{"compound": "KCdNpCl6", "space_group": "P-31c", "method": "r²SCAN+rVV10", "m_e* (DOS) [mₑ]": 20, "effective density of states in the conduction band at 300 K [cm⁻³]": 2.3e+21, "energy of the next same-spin conduction band above the lowest conduction band [eV]": 0.00, "absolute energy difference between the majority- and minority-spin conduction band edges [eV]": 0.33, "m_dh* [mₑ]": 16, "effective density of states for holes at T = 300 K [cm⁻³]": 1.6e+21}